DFT results

SiO2(101) (α-cristobalite, 4.9 single silanols/nm²), band of the Si-O stretch of OH bonded to Mo and Si (mixed with the motion of the slab's own bonds; one mode per cell) at the reacting site after the step Mo(CO)6 → Mo(CO)5* + CO, A_cell = 1.6 nm²; rev-vdW-DF2 (remark: the product may have lower forms); mean length of the bonds involved in the stretch 1.665 Å
aqueous oxidation of the Si-As bond of SiH2(OH)-AsH2 (a cluster model of arsenic-doped silicon) by HO2⁻, multistep oxidation in 1 M etchant with 3 extra explicit solvent waters; r2SCAN-D4/SMD//B3LYP-D4 (remark: this method missed its lab check); Gibbs energy change ΔG for forming the prereaction complex from the separated reactants at 25 °C -16.0 kJ/mol; Gibbs free energy of the first transition state (Si-O bond formation) relative to the separated reactants at 25 °C 22.1 kJ/mol; free energy of the adduct intermediate relative to the isolated reactants at 25 °C -9.1 kJ/mol; relative free energy ΔG of transition state 2 (H transfer accompanying As–O formation and rupture of Si–As and O–O) at 25 °C with the separated reactants taken as zero -5.3 kJ/mol; ΔG of the product complex vs. separated reactants (25 °C) -378.4 kJ/mol
gaseous Ti(C2H5)I3; ωB97X-D3(BJ); total dipole moment 2.02 D
bare NiAl(110), tetrakis(dimethylamido)hafnium adsorbed, 0.92 nm² cell; transition-state theory on rev-vdW-DF2//r2SCAN+rVV10 (remark: not checked against measurements; crowded by its periodic images); activation energy of non-dissociative desorption at 250 °C (Arrhenius) 2.00 eV; base-10 logarithm of the rate constant for desorption of the intact molecule in s⁻¹ at 150 °C -0.3; base-10 logarithm of the rate constant for desorption of the intact molecule in s⁻¹ at 250 °C 4.3; base-10 logarithm of the rate constant for desorption of the intact molecule in s⁻¹ at 350 °C 7.3; base-10 logarithm of the rate constant for desorption of the intact molecule in s⁻¹ at 450 °C 9.5
the gas-phase dissociative electron attachment e⁻ + SiMe → Si⁻ + CH3; PBE0-D3(BJ)//ωB97X-D3(BJ) (remark: not checked against measurements); minimum energy thermochemically required for the reaction at 0 K 1.52 eV
wurtzite aluminium nitride, substitutional Pt on the Al site (Pt_Al); r2SCAN with HSE06 band edges (remark: a charge may not be stable); most positive stable charge 3 e
HF on an otherwise clean Cu(111) surface, associative (non-dissociative) adsorption at 1.14 nm⁻²; vdW-DF2 (remark: the same calculation in r2SCAN+rVV10 missed its lab check); electronic adsorption energy ΔE_ads, exothermic negative -0.14 eV
a-InGaO (In:Ga = 3:1), O atom (bonded to 3 In and 1 Ga; 3.80 Å from the defect) at an O vacancy (charge 0; the missing O was bonded to 3 In; nearest metals In at 1.7 Å, In at 2.0 Å, In at 2.1 Å, In at 3.7 Å and In at 3.7 Å); HSE06 on r2SCAN geometries (remark: such values missed their lab check; a learned potential made the glass; the structure isn't a minimum in HSE06; it may ionize in a larger cell); ¹⁷O QCC (C_Q) 2.78 MHz
an isolated pair of neutral Be and As atoms, lowest electronic state found, relative to the separate atoms; scalar-relativistic Hartree-Fock (remark: not checked against measurements); V(r = 0.35 Å) 776.4 eV; V(r = 0.4 Å) 570.1 eV; V(r = 0.45 Å) 422.6 eV; V(r = 0.5 Å) 313.5 eV; V(r = 0.6 Å) 177.0 eV; V(r = 0.7 Å) 105.9 eV
the reaction Ru(Me-amd)2(CO)* → Ru(Me-amd)(CO)* + Me-amd* on Ru(10-15), Me-amd: N,N'-dimethylacetamidinate; harmonic transition-state theory on RPBE//rev-vdW-DF2 (remark: the barrier may be too low, as DFT didn't follow the whole path); base-10 logarithm of the forward reaction rate constant in s⁻¹ at 200 °C 13.0; base-10 logarithm of the forward reaction rate constant in s⁻¹ at 300 °C 13.1; base-10 logarithm of the forward reaction rate constant in s⁻¹ at 400 °C 13.1; log10 of the reverse rate constant in s⁻¹ at 300 °C, per site at unit coverages 2.3
surface reaction Si2H6(ads) + F(ads) → SiH3SiH2(ads) + HF(ads) on Si-terminated hexagonal MoSi2(10-11); rev-vdW-DF2; Si–H distance in the transition state, breaking bond 1.95 Å; d_TS(H-F), forming bond 1.17 Å; ν_imag of the transition state (magnitude, slab frozen) 714 cm-1; net Bader charge of the adsorbate at the transition state -0.34 e; zero-point vibrational energy correction to the forward reaction barrier -0.09 eV
unimolecular decomposition of SiH(SiH3)2(g) to Si(SiH3)2(g) and H(g); ωB97M-V//ωB97X-D3(BJ) (remark: not checked against measurements); bond dissociation energy at 0 K 2.95 eV
HfAl (space group Cmcm), 0.2 at% Hf above stoichiometry; r2SCAN + dilute-defect thermodynamics (remark: this method missed its lab check on diffusion in compounds; a lower path may exist); effective Arrhenius activation energy at 300 °C for vacancy-mechanism diffusion along [010] via V_Al, vacancy formation included 7.06 eV; effective Arrhenius activation energy at 300 °C for vacancy-mechanism diffusion along [010] via V_Hf, vacancy formation included 5.95 eV; E_a = E_f + E_m for diffusion along [010] mediated by Al antisite-vacancy pairs at 300 °C, effective value 8.29 eV; E_a = E_f + E_m for diffusion along [010] mediated by Hf antisite-vacancy pairs at 300 °C, effective value 3.80 eV; Q_eff for b-axis diffusion via divacancies at 300 °C, E_f + E_m 7.03 eV; Q_eff for Hf interstitial-mediated diffusion, ∥ b, 300 °C (E_f + E_m) 5.30 eV
gaseous V(SH)2⁻, quintet, anion of: bis(sulfanyl)vanadium; ωB97X-D3(BJ); V Hirshfeld charge -0.12 e; Hirshfeld charge on each SH ligand -0.44 e; Hirshfeld ρ_s(V) 3.81; Hirshfeld spin population on each sulfanyl ligand 0.10
AlH2Cl* → AlHCl* + H* step on the Al-terminated γ-TiAl(110) slab; harmonic transition-state theory on RPBE//rev-vdW-DF2; log10 of the reverse rate constant in s⁻¹ at 300 °C, per site at unit coverages 9.0; log10 of the reactive sticking coefficient at 300 °C 0.0
anatase TiO2 co-doped with 1 Lu on Ti and 1 F on O sites per 8 formula units, lowest arrangement found, stress-free, space group Cmm2; PBEsol (remark: not checked against measurements); ω_min of the optical phonons at Γ (24-atom cell, nonanalytic term excluded) 50 cm-1; frequency of the hardest optical Γ mode in the 24-atom cell with no LO-TO correction 815 cm-1
HCO* → CH* + O* on Ni/Si-terminated NiSi(111); harmonic transition-state theory on optB88-vdW//rev-vdW-DF2 (remark: the same calculation in rev-vdW-DF2 missed its lab check on barriers); base-10 logarithm of the forward reaction rate constant in s⁻¹ at 200 °C 7.7; base-10 logarithm of the forward reaction rate constant in s⁻¹ at 300 °C 8.7; base-10 logarithm of the forward reaction rate constant in s⁻¹ at 400 °C 9.3; log10 of the reverse rate constant in s⁻¹ at 300 °C, per site at unit coverages -0.6
hydrogen interstitial defect in a-In-Zn-O, In/Zn = 5/1; HSE06 (relaxed in HSE06) (remark: a learned potential made the glass; not checked against measurements; leaves out levels buried in the valence band; some of its traps are shallow in r2SCAN, and may ionise in a larger cell); standard deviation over sites of the filled Kohn-Sham defect level (charge -1, as a hydroxyl beside two trapped electrons) 0.22 eV
H-passivated Si0.5Ge0.5(100)-2×1 (one H on every dimer atom) after an uptake of 1.6 HCl/nm², recoil ejection of SiH2 from the surface, kick along the outward normal to the group SiH2 as a whole, which has 1 Si-Si and 1 Si-Ge bonds to the surface and whose Si lies 1.87 Å below the highest atom, 1.22 nm² cell at 0 K, one trajectory after a recoil of 5.673 eV; r2SCAN molecular dynamics; SiH2 kinetic energy perpendicular to the surface at 182.15 fs 0.14 eV
gas-phase ligand-exchange reaction MoF6 + Al(C2H5)3 → Mo(C2H5)F5 + Al(C2H5)2F; ωB97M-V//ωB97X-D3(BJ) (remark: not checked against measurements); enthalpy of activation at 298 K (singlet pathway, from separated reactants) 5.6 kJ/mol
a-In–Ga–Zn–O with cation ratio In:Ga:Zn = 3:1:2, O atom (bonded to 2 In and 1 Zn; 3.91 Å from the defect) at interstitial H (charge -1; as H on metal; nearest metals Zn at 1.7 Å, In at 2.0 Å, Ga at 2.9 Å, Zn at 2.9 Å and Zn at 3.2 Å); LAK on r2SCAN geometries (remark: such values missed their lab check; a learned potential made the glass; usually not the lowest form at this charge); ¹⁷O QCC (C_Q) -3.17 MHz
aqueous species Fe(C6H5N3)(OH)(H2O)4²⁺, octahedral, sextet, ligand bound by 1 ring N, protonated at ring N; ligand, in any protonation state: benzotriazole; B3LYP-D4/C-PCM with no outer waters; O–H distance for the bond involving the most positive hydrogen atom 0.972 Å; ZPE 577.1 kJ/mol; CN(Fe) 6
diamond cubic Si (space group Fd-3m), Fe on Si's site, charge -1, 1 unpaired electron, no free-carrier scattering; PBEsol (partly with r2SCAN force constants) + T-matrix and Boltzmann transport (remark: the same calculation in r2SCAN missed its lab check on dopants that give free carriers; leaves out scattering by the defect's spin or reorientation; rough, as its electronic state depends on the k-points); defect concentration n_d that lowers κ_L by 10% at 300 K 8.4e+17 per cm³; defect concentration n_d that lowers κ_L by 50% at 300 K 3e+19 per cm³
isolated system of one neutral copper atom and one neutral xenon atom, most stable electronic state found, E = 0 for the dissociated atoms; scalar-relativistic LDA (remark: not checked against measurements); V(r = 2.2 Å) 0.074 eV; V(r = 2.4 Å) -0.266 eV; V(r = 2.6 Å) -0.332 eV